Calculated properties

G0W0 with spin-orbit coupling gives α-SnCsBr3 a theoretical band gap of 0.83 eV.

DFT-r2SCAN gives NOClF2 (space group Pm) a theoretical band gap of 2.11 eV.

DFT-HSE06 predicts that LiBaRhF6 (space group P312) has a theoretical band gap of 4.62 eV.

DFT-r2SCAN predicts that Bi3Mg2Na6Sb4 (space group P4/nmm) has a theoretical band gap of 0.00 eV.

DFT-HSE06 predicts that BaHfB2O6 (space group R-3) has a theoretical band gap of 6.59 eV.

DFT (LDA) predicts that RhLaGe (space group Pnma) has a theoretical band gap of 0.00 eV.

DFT-r2SCAN predicts that Ba3CaNb2O9 (space group P-3m1) has a theoretical band gap of 3.32 eV.

r2SCAN+rVV10 gives KI2O5F (space group Cm) a theoretical band gap of 2.90 eV.

DFT-HSE06 gives Hg8Sb3O4F15 (space group P-1) a theoretical band gap of 3.18 eV.

Measurements on PbSeO3 (P21/m) find a band gap of 3.17 eV. G0W0 with spin-orbit coupling gives PbSeO3 (space group P2_1/m) a theoretical band gap of 4.39 eV.

DFT-r2SCAN predicts that Ru2ReNb3 (space group P-3m1) has a theoretical band gap of 0.00 eV.

DFT-r2SCAN predicts that RuYAsO (space group P4/nmm) has a theoretical band gap of 0.00 eV.

DFT-r2SCAN gives Ni2ThP2 (space group I4/mmm) a theoretical band gap of 0.00 eV.

DFT-HSE06 predicts that Lu2AgCuTe4 (space group Cm) has a theoretical band gap of 1.31 eV.

DFT-HSE06 gives NaTaB2O6 (space group R-3) a theoretical band gap of 5.72 eV.

r2SCAN+rVV10 gives HgMg2Sb2 (space group P3m1) a theoretical band gap of 0.00 eV.

DFT-r2SCAN predicts that AlPd2Li (space group I4/mmm) has a theoretical band gap of 0.00 eV.

r2SCAN+rVV10 gives Cs2TeSeS (space group Cm) a theoretical band gap of 1.13 eV.

DFT-r2SCAN predicts that Sn6ScY (space group Fm-3m) has a theoretical band gap of 0.00 eV.

DD-RSH-CAM with spin-orbit coupling predicts that Na3AgCl4 (space group Pm-3m) has a theoretical band gap of 5.62 eV.

optB86b-vdW gives TlGe3TeI5 (space group Pm) a theoretical band gap of 1.24 eV.

an optimally tuned hybrid with spin-orbit coupling gives CsKSnF4 (space group Pnma) a theoretical band gap of 3.80 eV.

DFT-HSE06 gives ThCs2Br6 (space group P-3m1) a theoretical band gap of 5.26 eV.

DFT-HSE06 gives CeCl2F6 (space group Cm) a theoretical band gap of 2.31 eV.